As₃Au₂K₁₀P (space group P3m1)
functional: DFT (PBEsol)
density: 3.271 g/cm³
mean distance to the nearest neighbour: 2.961 Å
lattice constant a: 5.663 Å
lattice constant c: 19.02 Å
mean distance from As to its nearest neighbour: 2.491 Å
mean distance from P to its nearest neighbour: 2.363 Å

KMnS₂ (space group C2/c)
functional: DFT-LDA
largest spin moment on one atom: 1.575 μB

alpha-MgCl2 (space group R-3m), sheet, 2 layers
functional: r2SCAN+D4
ionization energy: 8.59 eV

CdZnSeTe (space group R3m), (11-20) surface, 6.4 Å film
functional: r2SCAN meta-GGA
ionization energy: 5.68 eV

anatase-type tin dioxide (space group I4₁/amd), P at the O position (P_O), site fraction 1/20
functional: mBJ
net spin moment of the cell: 1 μB
largest spin moment on one atom: 0.476 μB

La₄O₄Se₃ (space group Amm2), neutral La monovacancy (V_La) (site 2 of 3), pure-element reservoirs, 33-atom supercell
functional: optB86b-vdW
remark: doubtful: it includes the strain energy of another functional's geometry
defect formation energy: 10.08 eV

BiSeTeTl (112̄0) surface (space group R3m), d_slab = 8.7 Å
functional: DFT (PBEsol)
surface energy: 0.35 J/m2

HfPtS₂Te₂ (space group Pm), nanosheet, 1-layer slab
functional: rev-vdW-DF2
energy of formation: -0.74 eV/atom